Computed values

When W2Fe5AlB2 (P4/mbm, no. 127) is calculated with r2SCAN, the avg. Bader vol. (W) is 13.6 Å^3, the avg. Bader vol. (Fe) is 11.5 Å^3, the avg. Bader vol. (Al) is 4.9 Å^3 and the avg. Bader vol. (B) is 7.3 Å^3.
We ran r2SCAN on Sc8BiSb5 (I-4) and found that its avg. Bader vol. (Sc) is 13.2 Å^3, its avg. Bader vol. (Bi) is 39.0 Å^3 and its avg. Bader vol. (Sb) is 38.0 Å^3.
We ran r2SCAN+rVV10 on CaLaAgTe2Se (Cmcm, no. 63) and found that its avg. Bader vol. (Ag) is 21.9 Å^3, its avg. Bader vol. (Ca) is 15.5 Å^3, its avg. Bader vol. (La) is 22.2 Å^3, its avg. Bader vol. (Te) is 41.4 Å^3 and its avg. Bader vol. (Se) is 31.9 Å^3.
We ran r2SCAN+rVV10 on La2YSe3 (P-3m1) and found that its avg. Bader vol. (La) is 23.4 Å^3, its avg. Bader vol. (Y) is 16.2 Å^3 and its avg. Bader vol. (Se) is 32.1 Å^3.